DFT results

At the r²SCAN+rVV10 level, vacant O site near the boundary between non-crystalline Al2O3 and non-crystalline InGaZnO4 (6.4 Å into the amorphous InGaZnO4 from interface 1, total charge 0, reaction: the O vacancy + H2 → 2 H on its cations) (remark: one path at one site in one model; an end point may not be fully relaxed; more than one step, with one saddle converged; not checked against measurements) shows a saddle-point energy relative to the neutral site and H2 at infinite separation of 1.82 eV.
At the r²SCAN+rVV10 level, vacant O site near the boundary between non-crystalline HfO2 and non-crystalline InGaZnO4 (0.7 Å into the amorphous HfO2 from interface 2, total charge 0, reaction: the O vacancy + H2 → 2 H on its cations) (remark: one path at one site in one model; a lower spin state wasn't relaxed; not checked against measurements) shows a saddle-point energy relative to the neutral site and H2 at infinite separation of 0.68 eV.
According to HSE06, regular Si-O bond near the a-SiO2/a-InGaZnO4 interface (0.1 Å into the amorphous InGaZnO4 from interface 2, total charge 0, reaction: Si-O + H2 → Si-H + H-O) (remark: one path at one site in one model; an end point may not be fully relaxed; more than one step, with one saddle converged; not checked against measurements) has a saddle-point energy relative to the neutral site and H2 at infinite separation of 2.18 eV.